LiZn(CO3)(OH) [Pmn2_1, no. 31] | r2SCAN meta-GGA | highest phonon frequency 3512 cm-1 | highest longitudinal phonon frequency at gamma 3512 cm-1 | mean phonon frequency 662 cm-1 | Debye temperature of the mean phonon frequency 1271 K | widest phonon gap 1877 cm-1 | zero point energy 123.2 meV/atom
LiLa2FeO6 [R-3, no. 148] | r²SCAN+U | highest phonon frequency 688 cm-1 | mean phonon frequency 335 cm-1 | Debye temperature of the mean phonon frequency 643 K | widest phonon gap 22 cm-1 | zero point energy 62.4 meV/atom | isochoric specific heat at 298 K 0.448 J/(g K)
schmitterite (UTeO5) | r²SCAN+rVV10 (remark: has imaginary modes) | highest phonon frequency 966 cm-1 | highest longitudinal phonon frequency at gamma 966 cm-1
chalcopyrite CuAlS2 | r2SCAN meta-GGA | highest phonon frequency 492 cm-1 | highest longitudinal phonon frequency at gamma 492 cm-1 | mean phonon frequency 252 cm-1 | Debye temperature of the mean phonon frequency 484 K | widest phonon gap 60 cm-1 | zero point energy 46.9 meV/atom